DFT results

| Compound | Symmetry | System | Theory | Remark | Result |
|---|---|---|---|---|---|
| WNbSe2Te2 | P3m1, no. 156 | neutral Te antisite on the Nb site (TeNb), 24-atom supercell | rev-vdW-DF2 | - | DOS within ~0.4 eV of E_F 0.314 states/eV per atom |
| CoFeB2 | Pmn21, no. 31 | neutral vacant Co site (VCo), 32-atom supercell | PBE | - | DOS within ~0.4 eV of E_F 0.649 states/eV per atom; spin polarization near E_F -42.58 %; total magnetic moment per cell 8.266 μ_B; max. atomic spin moment m_s 1.323 μ_B |
| GeSi2C2Sn | P3m1, no. 156 | neutral vacant Sn site (VSn), 24-atom supercell | PBEsol | - | DOS within ~0.4 eV of E_F 0.245 states/eV per atom |
| SnSi2Ge3 | P3m1 | - | RPBE | - | DOS within ~0.4 eV of E_F 0.077 states/eV per atom |
| α-AgF2 | Pbca, no. 61 | - | PBE+D3 | - | DOS within ~0.4 eV of E_F 0.542 states/eV per atom |
| Mo4Ta3Ti | Cmm2, no. 35 | - | PBEsol | - | DOS within ~0.4 eV of E_F 0.873 states/eV per atom |
| Pd2PtIrSi4 | Pm, no. 6 | neutral O interstitial defect (O_i), 32-atom supercell | r2SCAN+rVV10 | - | DOS within ~0.4 eV of E_F 0.190 states/eV per atom |
| Ni2Zr | Fd-3m, no. 227 | - | LDA | - | DOS within ~0.4 eV of E_F 1.068 states/eV per atom |
| A15 AuTa3 | - | Zn substituting for Au (ZnAu), 12.5% Zn-doped | PBEsol | - | DOS within ~0.4 eV of E_F 1.028 states/eV per atom |
| 1T-TaS2 | - | Br substituting for S (BrS), sublattice concentration 1/18 | PBE+D3(BJ) | - | DOS within ~0.4 eV of E_F 0.342 states/eV per atom |
| SnCu3 | P63/mmc, no. 194 | - | LDA | - | DOS within ~0.4 eV of E_F 0.258 states/eV per atom |
| NbScCS | R3m, no. 160 | B substituting for C (BC), 25% B-doped | revPBE | - | DOS within ~0.4 eV of E_F 0.397 states/eV per atom |
| Ni2CoRuSi8 | P2/m, no. 10 | Cu substituting for Ni (CuNi) (site 2 of 2), sublattice concentration 1/4 | LDA | - | DOS within ~0.4 eV of E_F 0.279 states/eV per atom |
| NbTa7 | Im-3m, no. 229 | - | PBE | - | DOS within ~0.4 eV of E_F 1.313 states/eV per atom |
| SnNbHfS6 | P3m1, no. 156 | Cl substituting for S (ClS) (site 5 of 6), sublattice concentration 1/24 | LDA | doubtful: the average over energy may be far from the value at the Fermi level itself, and can even change the other way | DOS within ~0.4 eV of E_F 0.236 states/eV per atom |
| Al4CuTi | Cmmm, no. 65 | neutral Al antisite on the Cu site (AlCu), 24-atom supercell | r²SCAN | - | DOS within ~0.4 eV of E_F 0.471 states/eV per atom |
| TiHf2N2 | P2/m, no. 10 | - | PW91 | - | DOS within ~0.4 eV of E_F 0.445 states/eV per atom |
| Bi2SnMg | R3m, no. 160 | neutral Mg antisite on the Sn site (MgSn), 28-atom supercell | PBE | doubtful | DOS within ~0.4 eV of E_F 0.361 states/eV per atom |
| SnMo6S8 | R-3, no. 148 | neutral Sn antisite on the Mo site (SnMo), 30-atom supercell | r²SCAN | doubtful: the average over energy may be far from the value at the Fermi level itself, and can even change the other way | DOS within ~0.4 eV of E_F 0.295 states/eV per atom |
| Ti2NbVSi8 | C222 | - | PBE | - | DOS within ~0.4 eV of E_F 0.319 states/eV per atom |
| MoWCSi | P3m1, no. 156 | neutral vacant W site (VW), 36-atom supercell | r²SCAN | - | DOS within ~0.4 eV of E_F 0.521 states/eV per atom |
| Ba2Mg4PbSb3 | P-4m2 | - | PW91 | - | DOS within ~0.4 eV of E_F 0.374 states/eV per atom |
| WGeSi | I4mm, no. 107 | Sb substituting for Ge (SbGe), sublattice concentration 1/9 | r2SCAN+SOC | - | DOS within ~0.4 eV of E_F 0.173 states/eV per atom |
| Mg3ZnIn2 | P-62m | neutral H interstitial, 36-atom cell | r2SCAN+SOC | - | DOS within ~0.4 eV of E_F 0.381 states/eV per atom |
| Pd4Te5Se3 | R3 | - | PBEsol | - | DOS within ~0.4 eV of E_F 0.539 states/eV per atom; energy relative to the composition-weighted average of PdTe2 and PdSe2 in their Pa-3 forms 5.061 meV per atom |
| MoNbSe4 | - | freestanding sheet | r²SCAN | doubtful | DOS within ~0.4 eV of E_F 0.487 states/eV per atom |
| Zr4RuPt3Si4 | Pm | As substituting for Si (site 2 of 4), 1 in 8 | PBE | - | DOS within ~0.4 eV of E_F 0.471 states/eV per atom |
| Ga6Al2CaBa | C222, no. 21 | - | PBE | - | DOS within ~0.4 eV of E_F 0.279 states/eV per atom |
| Mo2WTaSe8 | Pmm2, no. 25 | - | GFN1-xTB (tight binding) | - | DOS within ~0.4 eV of E_F 0.303 states/eV per atom |
| RhLi4H4 | I4/m, no. 87 | Pd substituting for Rh (PdRh), sublattice concentration 1/4 | PBE | - | DOS within ~0.4 eV of E_F 0.127 states/eV per atom |
| MoReS4 | C2/m | - | LDA | - | DOS within ~0.4 eV of E_F 0.453 states/eV per atom |
| Ta3CN2 | R32, no. 155 | B substituting for N (BN), sublattice concentration 1/8 | PBE | - | DOS within ~0.4 eV of E_F 0.535 states/eV per atom |